DFT results

At the harmonic transition-state theory on RPBE//rev-vdW-DF2 level, the surface reaction CH3CH2OH_ads → CH3CHOH_ads + H_ads on single-crystal Ir(111) shows a log10(k_1/s⁻¹), forward step, T = 200 °C of 7.4, a log10(k_1/s⁻¹), forward step, T = 300 °C of 8.5, a log10(k_1/s⁻¹), forward step, T = 400 °C of 9.2, a log10(k_rev/s⁻¹) at 300 °C, per site at unit coverages of 8.3 and a log10 of the reactive sticking coefficient at 300 °C of -8.9.
At the harmonic transition-state theory on optB88-vdW//rev-vdW-DF2 level, the reaction MoCp(CO)2(NO)* + O* → MoCp(CO)(NO)* + CO2* on Mo(111) (remark: the same calculation in rev-vdW-DF2 missed its lab check on barriers; a much lower path may exist; only an estimate, as no saddle converged) shows a log10 of the site-normalized forward rate constant in s⁻¹ at unit coverages, 200 °C of -17.1, a log10 of the site-normalized forward rate constant in s⁻¹ at unit coverages, 300 °C of -11.9, a log10 of the site-normalized forward rate constant in s⁻¹ at unit coverages, 400 °C of -8.3 and a log10(k_rev/s⁻¹) at 300 °C, per site at unit coverages of -9.1.
At the harmonic transition-state theory on RPBE//rev-vdW-DF2 level, the reaction H2O* → OH* + H* on Si-terminated tetragonal MoSi2(112) precovered with 7.3 O per nm² (1.24 nm² cell) (remark: the surface itself rearranges; the layer rearranges into a lower form than its reference; the layer has a lower arrangement that the search missed; the barrier may be too high, as the path starts above the reactants' lowest state; counts from the reactant's rearranged layer; the top may be too high, as its layer is in a higher form than the reactant's; may include a further rebuilding of the surface) shows a log10(k_1/s⁻¹), forward step, T = 200 °C of 5.7, a log10(k_1/s⁻¹), forward step, T = 300 °C of 7.1, a log10(k_1/s⁻¹), forward step, T = 400 °C of 8.1 and a log10(k_rev/s⁻¹) at 300 °C, per site at unit coverages of -5.0.
At the harmonic transition-state theory on r2SCAN+rVV10//rev-vdW-DF2 level, the loss of one H atom from adsorbed PH3 to the Al/Ni-terminated NiAl(110) surface, leaving PH2* and H* (remark: the same calculation in rev-vdW-DF2 missed its lab check on barriers) shows a log10(k_1/s⁻¹), forward step, T = 200 °C of 11.3, a log10(k_1/s⁻¹), forward step, T = 300 °C of 11.5, a log10(k_1/s⁻¹), forward step, T = 400 °C of 11.6, a log10(k_rev/s⁻¹) at 300 °C, per site at unit coverages of 7.1 and a log10 of the reactive sticking coefficient at 300 °C of 0.0.
At the harmonic transition-state theory on optB88-vdW//rev-vdW-DF2 level, CH3C(C)CH* dissociation into CH3CC* and CH* on W(110) (remark: the same calculation in rev-vdW-DF2 missed its lab check on barriers) shows a log10(k_1/s⁻¹), forward step, T = 200 °C of 8.4, a log10(k_1/s⁻¹), forward step, T = 300 °C of 9.1, a log10(k_1/s⁻¹), forward step, T = 400 °C of 9.7 and a log10(k_rev/s⁻¹) at 300 °C, per site at unit coverages of -1.7.
At the harmonic transition-state theory on optB88-vdW//rev-vdW-DF2 level, breakdown of CH2NH2 already adsorbed on Al/Ir-terminated IrAl(110) into CH2* and NH2* (remark: the same calculation in rev-vdW-DF2 missed its lab check on barriers) shows a log10(k_1/s⁻¹), forward step, T = 200 °C of 1.6, a log10(k_1/s⁻¹), forward step, T = 300 °C of 3.6, a log10(k_1/s⁻¹), forward step, T = 400 °C of 5.1 and a log10(k_rev/s⁻¹) at 300 °C, per site at unit coverages of 4.5.
At the harmonic transition-state theory on r2SCAN+rVV10//rev-vdW-DF2 level, the SiH3CH3* → CH3* + SiH3* reaction on nickel-terminated δ-Ni2Si(100) (axes b < a < c) (remark: the same calculation in rev-vdW-DF2 missed its lab check on barriers; it probably has a faster way to split; an earlier saddle may be higher) shows a log10(k_1/s⁻¹), forward step, T = 200 °C of 3.1, a log10(k_1/s⁻¹), forward step, T = 300 °C of 4.8, a log10(k_1/s⁻¹), forward step, T = 400 °C of 6.0, a log10(k_rev/s⁻¹) at 300 °C, per site at unit coverages of 4.2 and a log10 of the reactive sticking coefficient at 300 °C of 0.0.
At the harmonic transition-state theory on r2SCAN+rVV10//rev-vdW-DF2 level, the reaction PH2* → PH* + H* on Ru(0001) (remark: the same calculation in rev-vdW-DF2 missed its lab check on barriers; the saddle is mainly another motion than the bond's breaking) shows a log10(k_1/s⁻¹), forward step, T = 200 °C of 9.2, a log10(k_1/s⁻¹), forward step, T = 300 °C of 9.8, a log10(k_1/s⁻¹), forward step, T = 400 °C of 10.2 and a log10(k_rev/s⁻¹) at 300 °C, per site at unit coverages of 3.9.
At the harmonic transition-state theory on rev-vdW-DF2 level, dissociation of adsorbed C2H2 into 2 adsorbed CH on Rh(111) at a Si precoverage of 15.9 nm⁻² (1.01 nm² cell) (remark: this method missed its lab check on clean surfaces' barriers) shows a log10(k_1/s⁻¹), forward step, T = 200 °C of 2.7, a log10(k_1/s⁻¹), forward step, T = 300 °C of 4.5, a log10(k_1/s⁻¹), forward step, T = 400 °C of 5.8, a log10(k_rev/s⁻¹) at 300 °C, per site at unit coverages of 1.0 and a log10 of the reactive sticking coefficient at 300 °C of 0.0.
According to harmonic transition-state theory on rev-vdW-DF2, the dissociation of adsorbed Ta(NH2)Cl5 to adsorbed TaCl5 and NH2 on N-terminated ε-TaN(10-11) (remark: this method missed its lab check on barriers; further bonds break past the saddle) has a log10(k_1/s⁻¹), forward step, T = 200 °C of 8.2, a log10(k_1/s⁻¹), forward step, T = 300 °C of 9.2, a log10(k_1/s⁻¹), forward step, T = 400 °C of 9.9 and a log10(k_rev/s⁻¹) at 300 °C, per site at unit coverages of -12.7.
At the harmonic transition-state theory on r2SCAN+rVV10//rev-vdW-DF2 level, the reaction AlH(EtCp)* → Al(EtCp)* + H* on Al/Co-terminated CoAl(110) (remark: the same calculation in rev-vdW-DF2 missed its lab check on barriers; the slab's lower magnetic state isn't used) shows a log10(k_1/s⁻¹), forward step, T = 200 °C of 12.8, a log10(k_1/s⁻¹), forward step, T = 300 °C of 12.9, a log10(k_1/s⁻¹), forward step, T = 400 °C of 12.9 and a log10(k_rev/s⁻¹) at 300 °C, per site at unit coverages of 7.5.
At the harmonic transition-state theory on rev-vdW-DF2 level, CH2NH* dissociation to CHNH* + H* over Si-terminated HfSi(210) (lattice constants b < c < a) (remark: this method missed its lab check on barriers) shows a log10(k_1/s⁻¹), forward step, T = 200 °C of 7.4, a log10(k_1/s⁻¹), forward step, T = 300 °C of 8.4, a log10(k_1/s⁻¹), forward step, T = 400 °C of 9.1, a log10(k_rev/s⁻¹) at 300 °C, per site at unit coverages of 9.0 and a log10 of the reactive sticking coefficient at 300 °C of 0.0.
According to harmonic transition-state theory on rev-vdW-DF2, the reaction N2H4* + Cl* → NH2NH* + HCl* on Cu(111) (remark: this method missed its lab check on barriers; a lower minimum lies just before the saddle) has a log10 of the site-normalized forward rate constant in s⁻¹ at unit coverages, 200 °C of 1.1, a log10 of the site-normalized forward rate constant in s⁻¹ at unit coverages, 300 °C of 2.9 and a log10 of the site-normalized forward rate constant in s⁻¹ at unit coverages, 400 °C of 4.2.
At the harmonic transition-state theory on r2SCAN+rVV10//rev-vdW-DF2 level, the reaction SiBrCl* → SiCl* + Br* on Si-terminated C54-TiSi2(111) (remark: the same calculation in rev-vdW-DF2 missed its lab check on barriers; the saddle has no imaginary mode on a rigid slab; the saddle is mainly another motion than the bond's breaking) shows a log10(k_1/s⁻¹), forward step, T = 200 °C of 6.9, a log10(k_1/s⁻¹), forward step, T = 300 °C of 7.9, a log10(k_1/s⁻¹), forward step, T = 400 °C of 8.6 and a log10(k_rev/s⁻¹) at 300 °C, per site at unit coverages of 8.4.